ZnLa2BaSe5 (space group I4/mcm)
functional: PET-MAD-S 1.6 (machine-learned potential)
remark: without LO-TO splitting
highest optical phonon frequency at Γ: 254 cm⁻¹

AlWV (space group Cmcm)
functional: DFT (PBEsol)
remark: without LO-TO splitting
highest optical phonon frequency at Γ: 405 cm⁻¹

TaIrGe (space group P-6m2)
functional: hybrid DFT (HSE06)
DOS within ~0.2 eV of E_F: 0.162 states/eV per atom

GaSc2P (space group Cmcm), +1% biaxial strain in the (001) plane
functional: DFT (LDA)
average volume per atom: 18.4 Å³ per atom

HgAg2SiS3Se (space group Cm)
functional: r²SCAN+D3(BJ)-ATM
heat of formation: -0.43 eV per atom

SrNiIn3 (space group Fmm2)
functional: DFT (r2SCAN)
cell parameter a: 6.611 Å
b-axis length: 6.594 Å
lattice parameter c: 11.19 Å
D_calc: 6.684 g/cm3
mean distance to the closest neighbouring atom: 2.722 Å
average distance between each In atom and its closest neighbour: 2.557 Å

Ga2In3Sb5 (space group R3m)
functional: PET-OMat-S (machine-learned potential)
lowest ω_opt(Γ) (< 0 if imaginary): 23.89 cm⁻¹
average κ_L at 300 K: 7.556 W/(m K)
phonon thermal conductivity perpendicular to the c-axis at 300 K: 7.952 W/(m K)
average κ_L at 300 K (isotopically pure): 7.602 W/(m K)

TaCaNO2 (space group P4mm)
functional: RPA@r²SCAN
heat of formation: -2.50 eV per atom